Crystal  Symmetry  Case  Theory  Result
alpha-Al2O3  R-3c  vacancy of O next to a vacancy of O, charge -1, spin 1/2, about Ci symmetry, nucleus: Al with 3 O at 1.88 to 2.06 Å, with the most spin, mean of 2 alike  DD-PBE0 on HSE06 geometries  quadrupole coupling constant CQ(²⁷Al) -13.8 MHz; spin density integrated over the atom's Voronoi cell 0.188 electrons
wurtzite AlN  -  Si at the N position (Si(N)), charge +2, spin 3/2, about C3v symmetry, nucleus: Al with 4 N at 1.86 to 1.90 Å, 4.9 Å from the atom with the most spin, mean of 6 alike  hybrid DFT (HSE06)  quadrupole coupling constant CQ(²⁷Al) -3.64 MHz; η 0.56; spin density integrated over the atom's Voronoi cell 0.006 electrons; integrated p spin density inside the atomic PAW sphere 0.003 electrons; d-projected spin magnetization within the atom's PAW sphere 0.002 electrons